DFT results

With r²SCAN with spin–orbit coupling, we obtain for electrons as charge carriers in BaIn<sub>4</sub>Ir (Pmma) (remark: The undoped crystal's own electrons and holes change the coefficient by 10 μV/K or more up to 10²¹ per cm³ at 300 K, up to 10²¹ at 600 K and up to 10²¹ at 900 K, and the second set's often at heavier doping and lower temperature too. Those values, of which some even have their sign reversed, hang on the overlap, and on giving electrons and holes the same relaxation time. HSE06 gives these bands no gap) a 600 K Seebeck coefficient when doped to 1e+18 carriers per cubic centimeter of 13 μV/K, a 600 K Seebeck coefficient when doped to 1e+19 carriers per cubic centimeter of 13 μV/K, a 600 K Seebeck coefficient when doped to 1e+20 carriers per cubic centimeter of 13 μV/K and a 600 K Seebeck coefficient when doped to 1e+21 carriers per cubic centimeter of 14 μV/K.
Calculations on electrons in SnGeO3 (R-3) with r²SCAN with spin–orbit coupling yield a 600 K Seebeck coefficient when doped to 1e+18 carriers per cubic centimeter of -699 μV/K, a 600 K Seebeck coefficient when doped to 1e+19 carriers per cubic centimeter of -501 μV/K, a 600 K Seebeck coefficient when doped to 1e+20 carriers per cubic centimeter of -303 μV/K and a 600 K Seebeck coefficient when doped to 1e+21 carriers per cubic centimeter of -111 μV/K.
Calculations on electrons as charge carriers in PbFCl-type OSZr with r²SCAN with spin–orbit coupling yield a 600 K Seebeck coefficient when doped to 1e+18 carriers per cubic centimeter of -485 μV/K, a 600 K Seebeck coefficient when doped to 1e+19 carriers per cubic centimeter of -290 μV/K and a 600 K Seebeck coefficient when doped to 1e+20 carriers per cubic centimeter of -118 μV/K.
Calculations on holes in AgZn2GaS4 (I-42m) with HSE06 with spin–orbit coupling yield a 600 K Seebeck coefficient when doped to 1e+18 carriers per cubic centimeter of 722 μV/K, a 600 K Seebeck coefficient when doped to 1e+19 carriers per cubic centimeter of 524 μV/K, a 600 K Seebeck coefficient when doped to 1e+20 carriers per cubic centimeter of 329 μV/K and a 600 K Seebeck coefficient when doped to 1e+21 carriers per cubic centimeter of 153 μV/K.
Calculations on electrons as charge carriers in As<sub>2</sub>Cs<sub>2</sub>Pd (Cmcm) with HSE06 with spin–orbit coupling yield a 600 K Seebeck coefficient when doped to 1e+18 carriers per cubic centimeter of -682 μV/K, a 600 K Seebeck coefficient when doped to 1e+19 carriers per cubic centimeter of -484 μV/K, a 600 K Seebeck coefficient when doped to 1e+20 carriers per cubic centimeter of -289 μV/K and a 600 K Seebeck coefficient when doped to 1e+21 carriers per cubic centimeter of -110 μV/K.
With HSE06 with spin–orbit coupling, we obtain for p-type conduction in CaPo (Fm-3m) a 600 K Seebeck coefficient when doped to 1e+18 carriers per cubic centimeter of 489 μV/K, a 600 K Seebeck coefficient when doped to 1e+19 carriers per cubic centimeter of 294 μV/K and a 600 K Seebeck coefficient when doped to 1e+20 carriers per cubic centimeter of 122 μV/K.
Calculations on p-type conduction in Ag<sub>2</sub>AlInTe<sub>4</sub> (I-4) with HSE06 with spin–orbit coupling yield a 600 K Seebeck coefficient when doped to 1e+18 carriers per cubic centimeter of 566 μV/K, a 600 K Seebeck coefficient when doped to 1e+19 carriers per cubic centimeter of 370 μV/K, a 600 K Seebeck coefficient when doped to 1e+20 carriers per cubic centimeter of 190 μV/K and a 600 K Seebeck coefficient when doped to 1e+21 carriers per cubic centimeter of 67 μV/K.
Calculations on electrons in ZrRu3C (Pm-3m) with HSE06 with spin–orbit coupling yield a 600 K Seebeck coefficient when doped to 1e+18 carriers per cubic centimeter of 0 μV/K, a 600 K Seebeck coefficient when doped to 1e+19 carriers per cubic centimeter of 0 μV/K, a 600 K Seebeck coefficient when doped to 1e+20 carriers per cubic centimeter of 0 μV/K and a 600 K Seebeck coefficient when doped to 1e+21 carriers per cubic centimeter of -1 μV/K.
Calculations on holes in K3LiP2O7 (C2221) with r²SCAN with spin–orbit coupling (remark: The holes are so heavy that they may hop rather than move in bands, which the calculation assumes) yield a 600 K Seebeck coefficient when doped to 1e+18 carriers per cubic centimeter of 821 μV/K, a 600 K Seebeck coefficient when doped to 1e+19 carriers per cubic centimeter of 623 μV/K, a 600 K Seebeck coefficient when doped to 1e+20 carriers per cubic centimeter of 424 μV/K and a 600 K Seebeck coefficient when doped to 1e+21 carriers per cubic centimeter of 225 μV/K.
Calculations on electrons as charge carriers in Ba<sub>2</sub>Bi<sub>2</sub>Zn (Ibam) with r²SCAN with spin–orbit coupling (remark: The undoped crystal's own electrons and holes change the coefficient by 10 μV/K or more up to 10²⁰ per cm³ at 300 K, up to 10²⁰ at 600 K and up to 10²¹ at 900 K, and the second set's often at heavier doping and lower temperature too. Those values, of which some even have their sign reversed, hang on the overlap, and on giving electrons and holes the same relaxation time. r2SCAN can close a real gap. HSE06 gives these bands no gap) yield a 600 K Seebeck coefficient when doped to 1e+18 carriers per cubic centimeter of 19 μV/K, a 600 K Seebeck coefficient when doped to 1e+19 carriers per cubic centimeter of 15 μV/K, a 600 K Seebeck coefficient when doped to 1e+20 carriers per cubic centimeter of -27 μV/K and a 600 K Seebeck coefficient when doped to 1e+21 carriers per cubic centimeter of -78 μV/K.
Calculations on holes in Ba3SrCa2Te6 (C2/m) with r²SCAN with spin–orbit coupling yield a 600 K Seebeck coefficient when doped to 1e+18 carriers per cubic centimeter of 559 μV/K, a 600 K Seebeck coefficient when doped to 1e+19 carriers per cubic centimeter of 362 μV/K, a 600 K Seebeck coefficient when doped to 1e+20 carriers per cubic centimeter of 181 μV/K and a 600 K Seebeck coefficient when doped to 1e+21 carriers per cubic centimeter of 54 μV/K.
Calculations on electrons as charge carriers in Cs<sub>2</sub>F<sub>7</sub>Pa (C2/c) with HSE06 with spin–orbit coupling (remark: The electrons are so heavy that they may hop rather than move in bands, which the calculation assumes) yield a 600 K Seebeck coefficient when doped to 1e+18 carriers per cubic centimeter of -891 μV/K, a 600 K Seebeck coefficient when doped to 1e+19 carriers per cubic centimeter of -693 μV/K, a 600 K Seebeck coefficient when doped to 1e+20 carriers per cubic centimeter of -494 μV/K and a 600 K Seebeck coefficient when doped to 1e+21 carriers per cubic centimeter of -297 μV/K.
With HSE06 with spin–orbit coupling, we obtain for electrons as charge carriers in AlCu<sub>4</sub> (P2<sub>1</sub>3) a 600 K Seebeck coefficient when doped to 1e+18 carriers per cubic centimeter of 3 μV/K, a 600 K Seebeck coefficient when doped to 1e+19 carriers per cubic centimeter of 3 μV/K, a 600 K Seebeck coefficient when doped to 1e+20 carriers per cubic centimeter of 2 μV/K and a 600 K Seebeck coefficient when doped to 1e+21 carriers per cubic centimeter of 2 μV/K.
With r²SCAN with spin–orbit coupling, we obtain for electrons as charge carriers in Hf<sub>7</sub>O<sub>16</sub>Sr<sub>2</sub> (R-3) a 600 K Seebeck coefficient when doped to 1e+18 carriers per cubic centimeter of -750 μV/K, a 600 K Seebeck coefficient when doped to 1e+19 carriers per cubic centimeter of -552 μV/K, a 600 K Seebeck coefficient when doped to 1e+20 carriers per cubic centimeter of -353 μV/K and a 600 K Seebeck coefficient when doped to 1e+21 carriers per cubic centimeter of -158 μV/K.
With r²SCAN with spin–orbit coupling, we obtain for p-type conduction in CaFe2O4-type Al<sub>2</sub>MgO<sub>4</sub> a 600 K Seebeck coefficient when doped to 1e+18 carriers per cubic centimeter of 824 μV/K, a 600 K Seebeck coefficient when doped to 1e+19 carriers per cubic centimeter of 626 μV/K, a 600 K Seebeck coefficient when doped to 1e+20 carriers per cubic centimeter of 427 μV/K and a 600 K Seebeck coefficient when doped to 1e+21 carriers per cubic centimeter of 230 μV/K.
Calculations on electrons as charge carriers in Mg<sub>2</sub>N<sub>2</sub>Sr (P-3m1) with HSE06 with spin–orbit coupling yield a 600 K Seebeck coefficient when doped to 1e+18 carriers per cubic centimeter of -493 μV/K, a 600 K Seebeck coefficient when doped to 1e+19 carriers per cubic centimeter of -312 μV/K, a 600 K Seebeck coefficient when doped to 1e+20 carriers per cubic centimeter of -187 μV/K and a 600 K Seebeck coefficient when doped to 1e+21 carriers per cubic centimeter of -78 μV/K.
With r²SCAN with spin–orbit coupling, we obtain for electrons as charge carriers in zinc blende InP (F-43m) a 600 K Seebeck coefficient when doped to 1e+18 carriers per cubic centimeter of -272 μV/K and a 600 K Seebeck coefficient when doped to 1e+19 carriers per cubic centimeter of -111 μV/K.
With HSE06 with spin–orbit coupling, we obtain for p-type conduction in BiSeTe (C2/m) a 600 K Seebeck coefficient when doped to 1e+18 carriers per cubic centimeter of 49 μV/K, a 600 K Seebeck coefficient when doped to 1e+19 carriers per cubic centimeter of 150 μV/K, a 600 K Seebeck coefficient when doped to 1e+20 carriers per cubic centimeter of 205 μV/K and a 600 K Seebeck coefficient when doped to 1e+21 carriers per cubic centimeter of 89 μV/K.
Calculations on holes in rock-salt ScAs (Fm-3m) with HSE06 with spin–orbit coupling yield a 600 K Seebeck coefficient when doped to 1e+18 carriers per cubic centimeter of -10 μV/K, a 600 K Seebeck coefficient when doped to 1e+19 carriers per cubic centimeter of -10 μV/K, a 600 K Seebeck coefficient when doped to 1e+20 carriers per cubic centimeter of -9 μV/K and a 600 K Seebeck coefficient when doped to 1e+21 carriers per cubic centimeter of 2 μV/K.
Calculations on electrons as charge carriers in CdMg<sub>2</sub>O<sub>4</sub>Zn (I-42m) with r²SCAN with spin–orbit coupling yield a 600 K Seebeck coefficient when doped to 1e+18 carriers per cubic centimeter of -421 μV/K, a 600 K Seebeck coefficient when doped to 1e+19 carriers per cubic centimeter of -229 μV/K and a 600 K Seebeck coefficient when doped to 1e+20 carriers per cubic centimeter of -80 μV/K.
Calculations on p-type conduction in shandite Co<sub>3</sub>InS<sub>2</sub>Sn with HSE06 with spin–orbit coupling yield a 600 K Seebeck coefficient when doped to 1e+18 carriers per cubic centimeter of 505 μV/K, a 600 K Seebeck coefficient when doped to 1e+19 carriers per cubic centimeter of 386 μV/K, a 600 K Seebeck coefficient when doped to 1e+20 carriers per cubic centimeter of 216 μV/K and a 600 K Seebeck coefficient when doped to 1e+21 carriers per cubic centimeter of 84 μV/K.
Calculations on electrons in LiBaBS3 (P21/c) with HSE06 with spin–orbit coupling yield a 600 K Seebeck coefficient when doped to 1e+18 carriers per cubic centimeter of -548 μV/K, a 600 K Seebeck coefficient when doped to 1e+19 carriers per cubic centimeter of -351 μV/K, a 600 K Seebeck coefficient when doped to 1e+20 carriers per cubic centimeter of -167 μV/K and a 600 K Seebeck coefficient when doped to 1e+21 carriers per cubic centimeter of -61 μV/K.
Calculations on p-type conduction in alpha-Li<sub>2</sub>O with r²SCAN with spin–orbit coupling yield a 600 K Seebeck coefficient when doped to 1e+18 carriers per cubic centimeter of 829 μV/K, a 600 K Seebeck coefficient when doped to 1e+19 carriers per cubic centimeter of 630 μV/K, a 600 K Seebeck coefficient when doped to 1e+20 carriers per cubic centimeter of 433 μV/K and a 600 K Seebeck coefficient when doped to 1e+21 carriers per cubic centimeter of 240 μV/K.
Calculations on electrons as charge carriers in Ca<sub>2</sub>GePd<sub>3</sub> (R-3m) with r²SCAN with spin–orbit coupling (remark: The undoped crystal's own electrons and holes change the coefficient by 10 μV/K or more up to 10²¹ per cm³ at 300 K, up to 10²¹ at 600 K and up to 10²¹ at 900 K, and the second set's often at heavier doping and lower temperature too. Those values hang on the overlap, and on giving electrons and holes the same relaxation time) yield a 600 K Seebeck coefficient when doped to 1e+18 carriers per cubic centimeter of -13 μV/K, a 600 K Seebeck coefficient when doped to 1e+19 carriers per cubic centimeter of -13 μV/K, a 600 K Seebeck coefficient when doped to 1e+20 carriers per cubic centimeter of -14 μV/K and a 600 K Seebeck coefficient when doped to 1e+21 carriers per cubic centimeter of -15 μV/K.